HSE06 on r2SCAN geometries run on α-Ga2O3 (R-3c) with Zr on 3.12% of the Ga sites (1.3×10²¹ cm⁻³), periodic array of neutral dopants, at the undoped r2SCAN lattice, no spin-orbit coupling (remark: not checked against measurements) finished: mean position above Ev of the Zr d level in the conduction band = 6.73 eV, bottom of the Zr d level in the conduction band, measured from the valence band maximum = 6.63 eV, energy above the valence band edge of the top of the Zr d level in the conduction band = 6.85 eV, filling fraction of the Zr d band within the conduction band = 0.0 %, Zr weight (Zr d level in CB) = 62 %
r2SCAN+rVV10 run on β-Si3N4(0001) surface with 6.0 NH2 and 6.0 NH groups per nm², etch step (*N)SiF3 + HF(g) + HF(g) → *NH + HF(g) + SiF4(g) (HF breaking the last Si-N back bond, with a second HF as the proton's relay; once the site has reacted with 2 HF; the site also has a dative bond), 1.50 nm² cell (remark: not checked against measurements; the reference surface relaxed to a lower form) finished: net reaction energy including product desorption, relative to the separated reactants = -0.62 eV, final-state energy before desorption, relative to the separated reactants = -2.08 eV, E_des of both gaseous products = 1.46 eV
r2SCAN on HSE06 geometries run on monoclinic HfO2, Mg-Cu pair (Mg_Hf–Cu_i), charge +2, spin 1/2, about C1 symmetry finished: net unpaired spin on all copper atoms combined = 0.00 electrons, net unpaired spin on all hafnium atoms combined = -0.04 electrons, net unpaired spin on all magnesium atoms combined = 0.00 electrons, net unpaired spin on all oxygen atoms combined = 1.03 electrons
HSE06 on r2SCAN geometries run on InAlP2 (P-4m2) with C replacing 3.12% of the P atoms, i.e. 6.8×10²⁰ C atoms per cm³, ordered alloy, periodic array of neutral dopants, at the undoped r2SCAN lattice, no spin-orbit coupling (remark: not checked against measurements) finished: energy of the conduction valley at 0.21 along Γ→Z above the CBM, undoped host = 0.136 eV, doped-minus-undoped energy of the conduction valley at 0.21 of the way from Γ to Z relative to the conduction band edge = -0.034 eV, energy of the conduction valley at R relative to the band edge in the undoped host = 0.327 eV, change upon doping in the energy offset of the R conduction valley from the CBM = -0.039 eV
r2SCAN with HSE06 band edges run on Al7GaN8 [Cm], substitutional Re on the Ga site (Re_Ga), an ordered alloy (remark: spin-orbit coupling matters here, and is left out; less sure for a partly filled d or f shell; a charge may not be stable; an unsure finite-size correction; the host's gap may be too narrow) finished: (4+/3+) transition level above the valence band = 0.12 eV, (4+/3+) transition level below the conduction band = 5.10 eV
ωB97M-V/SMD//B3LYP-D4 run on wet-etch step in which OH⁻(aq) cleaves the Si-Si bond of SiH3-SiH3 (cluster model of Si), no further explicit waters, etchant at 1 mol/L, associative path (remark: this method missed its lab check; the vibrations don't confirm a saddle; with so few waters the barrier may be far off) finished: free energy of activation ΔG_act (25 °C, max. rise from reactants or any prior minimum) = 27.8 kJ/mol, log10 of the pseudo-first-order Eyring rate constant per bond in s⁻¹ at 25 °C and 1 mol/L etchant = 7.9, Eyring log(k2/M⁻¹ s⁻¹) per bond at 25 °C and infinite dilution = 7.9
RPBE//r2SCAN+rVV10 run on (10-14) MnCl2, reaction Mn* + 2 Cl* + 2 NMe3(g) → Mn vacancy + MnCl2(NMe3)2(g) at a top Mn atom (originally bonded to 5 Cl), 1.58 nm² cell (remark: not checked against measurements) finished: ΔE_rxn per atom removed (overall reaction) = -0.12 eV
DD-r2SCAN run on diamond-cubic Ge, In-S pair (In_Ge–S_Ge), in its lowest form at each charge finished: lowest principal value of the defect elastic dipole, q = +1, Fermi energy at the valence-band maximum (expansion positive) = 4.3 eV, intermediate principal component of the defect elastic dipole in charge state +1, Fermi energy at the valence-band maximum, positive for a defect that expands the host = 5.8 eV, P_max(q = +1, EF = E_VBM), largest eigenvalue of the elastic dipole tensor (positive = expansion) = 5.8 eV
r2SCAN+rVV10 run on Y,Gd-codoped polar orthorhombic (Pca2_1) ZrO2 with Y on 3.12% and Gd on 3.12% of the cation sites and compensating vacancies on 1.56% of the O sites, stress-free, one quasi-random Zr30YGdO63 cell (remark: not checked against measurements) finished: bulk modulus (Voigt–Reuss–Hill average) = 204 GPa, shear modulus (Voigt–Reuss–Hill average) = 100 GPa
HSE06 run on Al3InAs4 [P-43m], substitutional Zn on the Al site (Zn_Al), an ordered alloy (remark: may be too deep; not checked against measurements) finished: (0/−) acceptor level above the valence band = 0.28 eV, (0/−) acceptor level below the conduction band = 1.87 eV
PBEsol run on bare Si(001) slab with the (2×1) reconstruction, band of the scissor of GeH2 bonded to Ge (mixed with the scissor of GeH2 bonded to two Ge; one mode per cell) at the reacting site after the step Ge2H6(g) → Ge2H5* + H* (at neighbouring atoms of two dimers in one row (bare Si and bare Ge)), 2.4 nm² cell (remark: the product may have lower forms) finished: ω_harm = 793 cm^-1
ωB97M-V/SMD//B3LYP-D4 run on reaction of HCl with Zn(OH)(SeH)(H2O)2 in water to give ZnCl(OH)(H2O)2 and SeH2, undissociated molecules at 1 mol/L in pure water, no explicit solvent (remark: checked against only a few measurements) finished: free energy of reaction ΔGr (T = 25 °C) = -42.9 kJ/mol, electronic reaction energy ΔE = -39.7 kJ/mol
rev-vdW-DF2 run on Si2H6 on C6H6-precovered (1.8 nm⁻²) Si-terminated tetragonal MoSi2(112), 1.65 nm² cell (remark: this method missed its lab check on clean surfaces) finished: adsorption energy (negative values indicate binding) = -0.51 eV
LAK on r2SCAN geometries run on amorphous oxide with a metal composition of In:Ga:Zn = 1:3:2, O atom (bonded to 3 Ga; 1.80 Å from the defect) at an O vacancy (charge 0; the missing O was bonded to 3 Ga; nearest metals Ga at 1.6 Å, Ga at 2.5 Å, Zn at 2.6 Å, Ga at 2.6 Å and Ga at 3.3 Å) (remark: such values missed their lab check; a learned potential made the glass) finished: ¹⁷O quadrupolar coupling constant C_Q = 5.19 MHz
PW6B95-D3(BJ)//ωB97X-D3(BJ) run on reactant complex of the gas-phase oxidative addition RhCp + H2S → RhHCp(SH), triplet (remark: not checked against measurements) finished: relative enthalpy ΔH at 298 K (isolated reactants taken as zero) = -97.5 kJ/mol
HISS + transition-state theory with r2SCAN prefactors run on interstitial H in amorphous In-W-Zn oxide (In:W:Zn = 3:1:2), mean over sites (remark: a learned potential made the glass; not checked against measurements) finished: common logarithm of the jump frequency in s⁻¹, lowest-barrier step from H on a metal to a hydroxyl group, charge -1, 100 °C = -1.6, common logarithm of the jump frequency in s⁻¹, lowest-barrier step from H on a metal to a hydroxyl group, charge -1, 250 °C = 2.6, common logarithm of the jump frequency in s⁻¹, lowest-barrier step from H on a metal to a hydroxyl group, charge -1, 400 °C = 4.9